DFT results

Compound  Symmetry  System  Theory  Dissociative adsorption barrier of gas-phase H<sub>2</sub>O (r2SCAN) [eV]  Energy barrier for H<sub>2</sub>O dissociation from the molecularly adsorbed state (r²SCAN) [eV]  E<sub>TS</sub>(H<sub>2</sub>O dissociation, r²SCAN) [eV]  r2SCAN-calculated energy of nondissociative adsorption of H<sub>2</sub>O [eV]  E<sub>ads</sub>(dissociated H<sub>2</sub>O, adjacent fragments, r2SCAN) [eV]
IrGaSn  F-43m  (111) surface  DFT-r2SCAN  0.11  0.53  0.11  -0.42  -0.60